First-principles data

At the PBEsol level, an isolated sheet of hafnium disulphide (+1.5% in-plane biaxial strain) shows an effective mass of electrons of 0.44 m0.

At the PBEsol level, Li$_2$MnO$_2$F (Cc, No. 9) (-1% biaxial strain parallel to (001)) (remark: doubtful: the gap is so narrow that the bands may be inverted) shows an effective mass of electrons of 0.58 m0.

According to PBEsol, zincblende gallium(III) phosphide (F$\bar{4}$3m, No. 216) (+1% biaxial strain parallel to (110)) (remark: doubtful) has an effective mass of electrons of 0.31 m0. Experimentally, unstrained GaP (zincblende, F-43m) has an electron mass of 0.34 m_e.

According to r2SCAN+rVV10, K2AgSbS4 (Fddd) has an effective mass of electrons of 0.39 m0.

At the PBE level, InScGaAlS$_6$ (R3, No. 146) (remark: doubtful) shows an effective mass of electrons of 0.25 m0.

At the PBEsol level, Ba$_2$ZrSnO$_6$ (P4/mmm, No. 123) (-1% strain applied along the [001] axis) shows an effective mass of electrons of 0.32 m0.

At the PBE level, BAl$_2$P$_2$As (Imm2, No. 44) (remark: doubtful) shows an effective mass of electrons of 0.34 m0.

According to PBE, GeSi$_3$ (Cm, No. 8) (-1% strain applied along the [001] axis) has an effective mass of electrons of 0.26 m0.

According to r²SCAN, KAuS (Cmcm, No. 63) (uniaxial ε_[001] = -2.4%, ε$_⊥$ = 0) has an effective mass of electrons of 0.46 m0.

At the mBJ level, AlB$_2$N$_3$ (Imm2, No. 44) ([010]–[001] shear strain: +2.25%) shows an effective mass of electrons of 0.43 m0.

At the PBEsol level, cadmium(II) sulfide (P6$_3$mc, No. 186) shows an effective mass of electrons of 0.12 m0. Experiment gives CdS (phase not stated) an electron mass of 0.2 m_e (isotropic).

According to RPBE, PbAl$_2$HfO$_6$ (P4/mmm, No. 123) (at 2 gigapascals) has an effective mass of electrons of 0.51 m0.

According to revPBE, tin(IV) sulfide (I$\bar{4}$2d, No. 122) ([001]–[110] shear strain: +1.2%) has an effective mass of electrons of 0.31 m0.

At the PBEsol level, Na2TaNbO6 (P4/mmm) (remark: doubtful) shows an effective mass of electrons of 0.39 m0.

At the PBEsol level, rubidium aluminate (Fd$\bar{3}$m, No. 227) (-0.8% biaxial strain parallel to (111)) shows an effective mass of electrons of 0.38 m0.

At the PBE level, GeSi2 (I-4m2) (-2% uniaxial strain along [001]) shows an effective mass of electrons of 0.27 m0.

According to GLLB-SC, 14H-carborundum (-2.4% biaxial strain parallel to (0001)) has an effective mass of electrons of 0.53 m0. Measurements on unstrained SiC (phase not stated) find an electron mass of 0.6 m_e (mean value).

According to SCAN, Li$_3$NbO$_8$ (I$\bar{4}$2m, No. 121) has an effective mass of electrons of 0.84 m0.

According to PBE, LiZnP (F-43m) (+2.25% uniaxial strain along [110]) has an effective mass of electrons of 0.34 m0.

At the PBE+D3(BJ) level, Hf$_2$Zr$_2$S$_3$Se$_5$ (P3m1, No. 156) (+2% biaxial strain parallel to (0001)) shows an effective mass of electrons of 0.51 m0.

At the GLLB-SC level, PbZrO2Se (P4/mmm) (at 2.5 GPa) shows an effective mass of electrons of 0.16 m0.

At the PBEsol level, GeSi9 (I-4) (on the lattice of SnSi9) (remark: doubtful) shows an effective mass of electrons of 0.26 m0.

According to PBEsol, an isolated sheet of MoSTe (remark: doubtful) has an effective mass of electrons of 0.65 m0.

At the PBE level, K2Zn3P2Cl2 (Ima2) shows an effective mass of electrons of 0.33 m0.

According to PBEsol, hafnium germanate (P2/c, No. 13) has an effective mass of electrons of 0.55 m0.

At the PBEsol level, Cs$_2$YAgCl$_6$ (Fm$\bar{3}$m, No. 225) (-2% biaxial strain parallel to (001)) shows an effective mass of electrons of 0.36 m0.

According to PBEsol, GaSc$_2$BN$_4$ (P3m1, No. 156) has an effective mass of electrons of 0.32 m0.

According to GLLB-SC, Mg$_3$HgS$_2$Se$_2$ (Cm, No. 8) has an effective mass of electrons of 0.21 m0.

According to PBE, Mg$_3$ScGaO$_6$ (R3m, No. 160) has an effective mass of electrons of 0.48 m0.

According to mBJ, elpasolite Cs$_2$KInF$_6$ ([110]–[001] shear strain: +3%) has an effective mass of electrons of 0.86 m0.

At the rev-vdW-DF2 level, SnGe3Se4 (Pm) shows an effective mass of electrons of 0.23 m0.

According to PBE, Ga$_2$TiO$_5$ (C2/c, No. 15) (-0.8% strain applied along the [010] axis) has an effective mass of electrons of 1.25 m0.